Calculated properties

| Crystal | Space group | Functional | Result |
|---|---|---|---|
| SrAlSi | P-6m2 | r2SCAN | minimum aluminum–silicon bond distance d_min 2.46 Å; minimum strontium–silicon bond distance d_min 3.42 Å |
| Ca₃Au₉Zn₂ | Immm, #71 | r2SCAN | minimum gold–zinc bond distance d_min 2.66 Å; closest Au–Au contact distance 2.70 Å; minimum calcium–gold bond distance d_min 3.12 Å |
| Mg₁₄ZnAl | Amm2, #38 | r2SCAN | minimum magnesium–aluminum bond distance d_min 3.00 Å; minimum magnesium–zinc bond distance d_min 3.00 Å; closest Mg–Mg contact distance 3.04 Å |
| Rb₂Mg₃GeP₄ | C222, #21 | r2SCAN+rVV10 | minimum germanium–phosphorus bond distance d_min 2.40 Å; minimum magnesium–phosphorus bond distance d_min 2.53 Å; minimum rubidium–phosphorus bond distance d_min 3.56 Å |